DFT results

Task: estimate the PBE0-D3(BJ)//ωB97X-D3(BJ) result for gas-phase negative ion formation via e⁻ + YF2 → YF⁻ + F (remark: not checked against measurements).
Answer: thermochemical threshold at 0 K 5.92 eV

Q: What does PBEsol give for BaSi [#63] (relaxed using the r2SCAN functional, c the shortest axis and b the longest)?
A: The ρ₀λ product along a (constant mean free path approximation) is 76.6 ×10⁻¹⁶ Ω m², the ρλ along the b axis at constant λ is 122 ×10⁻¹⁶ Ω m², the product of bulk resistivity and electron mean free path for current along c, with constant mean free path is 30.0 ×10⁻¹⁶ Ω m² and the constant-mean-free-path ρλ (harmonic mean over the three principal axes) is 54.9 ×10⁻¹⁶ Ω m².

Task: estimate the PBEsol + dilute-defect thermodynamics with r²SCAN vibrations result for the V_Os defect in OsSi [#221] (remark: the same calculation in r2SCAN missed its lab check on diffusion in compounds; uses lower magnetic states in which it wasn't relaxed).
Answer: lg c_d at thermal equilibrium, 400 °C, stoichiometric material, c_d per lattice site -8.8, log10 of the equilibrium defect concentration per lattice site at 400 °C with 0.2 at.% excess Os -15.1 and log10 of the equilibrium defect concentration per lattice site at 400 °C with 0.2 at.% excess Si -2.4

Q: What does RPBE//r²SCAN+rVV10 give for the etch step (*O)Si(OH)3 + H2O(g) → *OH + Si(OH)4(g) (H2O breaking the last Si-O back bond, with a neighbouring group of the surface as the proton's relay; once the site has reacted with 1 H2O) on amorphous SiO2 with 4.1 OH per nm² (at a site where one Si atom starts bonded to O at 1.61, O at 1.62, O at 1.63, O at 1.64 Å, 1.45 nm² cell) (remark: r2SCAN+rVV10 missed its lab check on barriers; one patch of a glass that a learned potential made; one site of one small amorphous model; the surface is metastable, as it has a lower form)?
A: The ΔE‡ relative to the adsorbed state is 1.27 eV, the transition state energy with respect to the separated reactants is 1.06 eV, the activation energy of the reverse reaction, measured from the adsorbed products is 1.62 eV and the E_a,overall (largest rise from any state to a later one, incl. desorption) is 1.27 eV.

Q: What does harmonic transition-state theory on optB88-vdW//rev-vdW-DF2 give for the dissociation of Al(N(CH3)2)F2* into Al(N(CH3)2)F* and F* on Al-terminated γ-TiAl(110) (remark: the same calculation in rev-vdW-DF2 missed its lab check on barriers)?
A: The log10 of the forward rate constant in s⁻¹ at 200 °C is 6.2, the log10 of the forward rate constant in s⁻¹ at 300 °C is 7.4, the log10 of the forward rate constant in s⁻¹ at 400 °C is 8.3, the log10 of the reverse rate coefficient in s⁻¹ per surface site at 300 °C, for unit coverages of the reacting species is 11.4 and the log10 of the reactive uptake coefficient per gas-surface collision at T = 300 °C is 0.0.

Q: What does HSE06 give for the Si_Te defect in rhombohedral Sb2Te3 (3a site, CN = 6 (Sb), d_avg = 3.17 Å)?
A: The nearest-neighbour Si–Sb distance, charge state -2 is 2.82 Å and the Si off-site displacement, q = -2 is 0.01 Å.

Q: What does transition-state theory with Eckart tunneling on PBE0-D3(BJ)//ωB97X-D3(BJ) give for the gas-phase silylation Rh(acac)3 + SiH4 → Rh(SiH3)(acac)2 + Hacac (Hacac: acetylacetone (enol), acac: acetylacetonate) (remark: not checked against measurements; part of the path wasn't followed, so the barrier may be higher)?
A: The log₁₀[k_∞(100 °C)/(cm³ molec⁻¹ s⁻¹)] is -27.5, the log₁₀[k_∞(200 °C)/(cm³ molec⁻¹ s⁻¹)] is -24.3, the log₁₀[k_∞(300 °C)/(cm³ molec⁻¹ s⁻¹)] is -22.3 and the log₁₀[k_∞(400 °C)/(cm³ molec⁻¹ s⁻¹)] is -20.8.

Task: estimate the non-spin-polarized r²SCAN+rVV10//rev-vdW-DF2 result for the formation of AlH2* and N(CH3)3* from AlH2(N(CH3)3)* on the (0001)-oriented Ru surface (remark: the same calculation in rev-vdW-DF2 missed its lab check; these minima needn't be the lowest).
Answer: forward reaction barrier relative to the local minimum directly before the TS 1.551 eV and transition-state energy relative to the local minimum just after it on the reaction path 0.592 eV

Task: estimate the optB88-vdW//r²SCAN+rVV10 result for the reaction CF3C2H4SH → C3H4F3S* + H* (by C-H scission) on clean (110) surface of molybdenum (slab cell with a surface area of 1.12 nm²) (remark: r2SCAN+rVV10 missed its lab check on barriers).
Answer: ΔE‡ (from the adsorbed state) 0.71 eV and E_TS relative to the separated reactants -0.98 eV

Q: What does HSE06-D3//r²SCAN+rVV10 give for HCl* on m-ZrO2(001) fluorinated with 7.5 bridging F per nm² (coverage 0.93 per nm², reacted: split into Cl (on Zr) and H (on O), 1 Cl-H bond opened) (remark: not checked against measurements)?
A: The energy change on reactive adsorption of the gas-phase molecule (negative if exothermic) is -1.33 eV.

Task: estimate the HISS result for the Rh_Si defect in β-Si3N4 (spin magnetic moments of 2 and 3 μB in charge states -1 and -2, respectively) (remark: this method missed its lab check).
Answer: ε(−/2−) − E_v 3.54 eV and E_c − ε(−/2−) 3.08 eV

Task: estimate the LDA result for polar orthorhombic (Pca21) Hf0.5Zr0.5O2 with La on 6.25% of the cation sites and compensating vacancies on 1.56% of the O sites ((111) film at +3% biaxial strain, one quasi-random Hf15Zr15La2O63 cell, single domain, axis 1 the long one and 3 along the polarization as counted from fluorite) (remark: not checked against measurements).
Answer: 33 component of the piezoelectric stress tensor e -2.06 C/m2, 31 component of the piezoelectric stress tensor e -3.14 C/m2, 32 component of the piezoelectric stress tensor e -3.00 C/m2, 15 component of the piezoelectric stress tensor e -0.32 C/m2 and 24 component of the piezoelectric stress tensor e 0.80 C/m2